r²SCAN gives the (100) surface of EuTl3 (Pm-3m) (ending in 2 Tl over EuTl) a workfunction of 3.79 eV. r²SCAN predicts that the (011) surface of Pt3Si (Pnma) (ending in Pt over PtSi) has a workfunction of 5.26 eV. r²SCAN gives the (0001) surface of hexagonal RhSc6Te2 (P-62m) (Sc3Te2-terminated, with Sc3Rh beneath) a workfunction of 3.32 eV. r²SCAN predicts that the (100) surface of Heusler GaNi2Zr (Fm-3m) (terminated by 2 Ni, with ZrGa beneath) has a workfunction of 4.51 eV. r²SCAN gives the (110) surface of rock-salt scandium arsenide (Fm-3m) (ScAs-terminated, with ScAs beneath) a workfunction of 4.20 eV. r²SCAN gives the (100) surface of orthorhombic AuMg4Sr (Pmma) (SrMgAu-terminated, with Mg beneath) a workfunction of 3.08 eV. r²SCAN gives the (101) surface of tetragonal Al2CaZn2 (I4/mmm) (Al-terminated, with Zn beneath) a workfunction of 4.50 eV. r²SCAN predicts that the (110) surface of CaVO3 (C2/m) (ending in half a plane of O over V) has a workfunction of 4.60 eV.